the gas-phase ion-pair formation e⁻ + In(OH)2 → In(OH)⁺ + OH⁻ + e⁻ by ωB97M-V//ωB97X-D3(BJ) (remark: not checked against measurements) → 0 K thermochemical threshold energy 9.11 eV
[Ti(OH)₄(H₂O)₂](aq) + HNO₂ ⇌ [Ti(NO₂)(OH)₃(H₂O)](aq) + 2 H₂O, ligand, in any protonation state: nitrite by PBE0-D3(BJ)/SMD//B3LYP-D4 with 12 explicit outer waters (remark: not checked against measurements, and ωB97M-V/SMD's mean absolute error on binding constants is 1.8 log units) → log K at 25 °C 6.4
bare C54-TiSi2(001), Si atom (in SiH3; bonded to 3 H, and to 2 Si and 2 Ti of the surface) of reacted Si2H6 (split into 2 × SiH3 (on Si and Ti)), coverage 0.64 per nm² by r²SCAN on r²SCAN+rVV10 geometries (remark: the thin slab distorts; the surface is metastable, as it has a lower form; other products may be lower) → Bader charge on Si in the ground state 1.31 e, Bader atomic charge q(Si) in the core-hole final state, hole charge counted -0.05 e, adsorbate Bader electron gain in the core-hole state (overstates charge transfer) 1.64
tetragonal (P42/nmc) HfO2 with Gd on 3.12% of the cation sites, Sc on 3.12% of the cation sites and compensating vacancies on 1.56% of the O sites, stress-free, one quasi-random Hf30GdScO63 cell by r²SCAN+rVV10 (remark: not checked against measurements; the tetragonal cell is distorted, and is tetragonal only on average) → direction-averaged optical permittivity 4.70
GaAs, substitutional Pt impurity at the Ga site (PtGa), net spin 1 μB at charge 0 and 0 μB at charge -1 by DFT (r2SCAN) (remark: the spin is unsure) → mass-weighted displacement ΔQ between charge states 0 and -1 3.55 amu^½ Å, maximum ionic displacement between the 0 and -1 charge states 0.15 Å
non-crystalline Ga-Zn oxide of metal composition Ga:Zn = 1:2, O atom (neighbours Zn at 1.92 Å (which has 4 O), Zn at 1.96 Å (5 O), Zn at 1.97 Å (4 O), Ga at 2.21 Å (4 O); 2.95 Å from the defect) at an O vacancy (charge +1; the missing O was bonded to 1 Ga and 2 Zn; nearest metals Ga at 1.7 Å, Zn at 1.9 Å, Zn at 2.3 Å, Ga at 3.0 Å and Ga at 3.5 Å) by HSE06 on r²SCAN geometries (remark: a learned potential made the glass; this form is never the stable one in HSE06) → s-channel spin population in the atom's projector augmented-wave sphere 0.006 electrons, p-projected spin density integrated over the atomic PAW sphere 0.052 electrons
the reaction Ru(chd)(CO)* → Ru(CO)* + chd* on Ru(10-15), chd: 1,3-cyclohexadiene by rev-vdW-DF2 → Ru–C distance in the transition state, breaking bond 3.28 Å, TS imaginary mode frequency with a frozen slab (absolute value) 83 cm⁻¹, transition-state net Bader charge of the adsorbate -0.70 e, change in forward activation energy on including zero-point energy -0.02 eV
c-BN, substitutional As impurity at the B site (AsB), in the growth that favours it most, with chemical potentials relative to the elements of 0 eV for As and -1.6 eV for B by r²SCAN with HSE06 band edges (remark: an unsure finite-size correction; not checked against measurements) → charge-state +2 formation energy (E_F at the VB maximum) 2.46 eV, midgap formation energy 8.25 eV